Calculated properties

Calculations on CeOs2B2 (space group Fddd) with GGA-PBE yield a bulk modulus of 199 GPa.